Computed values

Calculations on Ru4Rh2NiAl7 (space group C2/m, no. 12) (at a pressure of 12 GPa) with DFT-PBEsol yield a computed energy gap of 0.00 eV.